Computed values

cerium nickel silicide (CeNi9Si2) (I41/amd, no. 141) was studied in DFT-r2SCAN, where its permittivity at 633 nm (ε1) equals -11 and its permittivity at 633 nm (ε2) equals 26. calcium aluminum antimonide (Ca6Al2Sb) (Immm, no. 71) was studied in DFT-r2SCAN, where its permittivity at 633 nm (ε1) equals -0.01 and its permittivity at 633 nm (ε2) equals 11. Within DFT-r2SCAN, intermetallic Sc2Mg2Cu3 (R-3m, no. 166) is found to have a permittivity at 633 nm (ε1) of -7.0 and a permittivity at 633 nm (ε2) of 12. Within DFT-r2SCAN, Bi4Pd6O19 (I23) is found to have a permittivity at 633 nm (ε1) of 13 and a permittivity at 633 nm (ε2) of 4.8. Within DFT-r2SCAN, Sc5Mg2Ni2Au (P4/mbm) is found to have a permittivity at 633 nm (ε1) of -3.9 and a permittivity at 633 nm (ε2) of 13. Within DFT-r2SCAN, intermetallic La4Ni3Ru (Pmm2, no. 25) is found to have a permittivity at 633 nm (ε1) of -2.9 and a permittivity at 633 nm (ε2) of 28. intermetallic SrMgSn2 (Pnma, no. 62) was studied in DFT-r2SCAN, where its permittivity at 633 nm (ε1) equals 11 and its permittivity at 633 nm (ε2) equals 20. Within DFT-r2SCAN, intermetallic Y3Pt4Zn2 (C2/m, no. 12) is found to have a permittivity at 633 nm (ε1) of -2.5 and a permittivity at 633 nm (ε2) of 16. Within r²SCAN+rVV10, lanthanum yttrium selenide (LaY2Se3) (Immm, no. 71) is found to have a permittivity at 633 nm (ε1) of -3.6 and a permittivity at 633 nm (ε2) of 3.3. rhodium telluride (Rh5Te8) (P-3m1, no. 164) was studied in DFT-r2SCAN, where its permittivity at 633 nm (ε1) equals -1.5 and its permittivity at 633 nm (ε2) equals 18. Within DFT-r2SCAN, CaRh6SiP3 (P-6m2) is found to have a permittivity at 633 nm (ε1) of 5.7 and a permittivity at 633 nm (ε2) of 22. Within DFT-r2SCAN, intermetallic MgHf2Rh4Sn (R-3m, no. 166) is found to have a permittivity at 633 nm (ε1) of 2.5 and a permittivity at 633 nm (ε2) of 15. Within DFT-r2SCAN, intermetallic Ti4RuCu (P4/mmm, no. 123) is found to have a permittivity at 633 nm (ε1) of 4.1 and a permittivity at 633 nm (ε2) of 29. intermetallic MoNi2Pd5 (Pbam, no. 55) was studied in DFT-r2SCAN, where its permittivity at 633 nm (ε1) equals -20 and its permittivity at 633 nm (ε2) equals 36. Within DFT-r2SCAN, intermetallic Mg4Pd2Zn (P4/mmm, no. 123) is found to have a permittivity at 633 nm (ε1) of -17 and a permittivity at 633 nm (ε2) of 9.9. intermetallic Y11Zn4Al9 (Cmmm, no. 65) was studied in DFT-r2SCAN, where its permittivity at 633 nm (ε1) equals 0.58 and its permittivity at 633 nm (ε2) equals 24. lanthanum palladium aluminum germanide (LaPdAl4Ge2) (R-3m, no. 166) was studied in DFT-r2SCAN, where its permittivity at 633 nm (ε1) equals 12 and its permittivity at 633 nm (ε2) equals 26. Within DFT-r2SCAN, ScMg3Pd12 (P4/mmm) is found to have a permittivity at 633 nm (ε1) of 0.32 and a permittivity at 633 nm (ε2) of 19. Within DFT-r2SCAN, intermetallic CaRh2Ga5 (Immm, no. 71) is found to have a permittivity at 633 nm (ε1) of -5.8 and a permittivity at 633 nm (ε2) of 21. intermetallic Sc5PdAl4 (P4/mmm, no. 123) was studied in DFT-r2SCAN, where its permittivity at 633 nm (ε1) equals -2.1 and its permittivity at 633 nm (ε2) equals 26. strontium lanthanum yttrium selenide (SrLa4Y3Se8) (R-3m, no. 166) was studied in r²SCAN+rVV10, where its permittivity at 633 nm (ε1) equals -1.6 and its permittivity at 633 nm (ε2) equals 3.1. Within DFT-r2SCAN, intermetallic BaCaMg2 (P4/mmm, no. 123) is found to have a permittivity at 633 nm (ε1) of -4.4 and a permittivity at 633 nm (ε2) of 12. Within DFT-r2SCAN, intermetallic BaGa4 (I4/mmm, no. 139) is found to have a permittivity at 633 nm (ε1) of 0.22 and a permittivity at 633 nm (ε2) of 26. calcium iridium copper germanide (Ca2IrCu3Ge4) (P-4m2, no. 115) was studied in DFT-r2SCAN, where its permittivity at 633 nm (ε1) equals -10 and its permittivity at 633 nm (ε2) equals 10.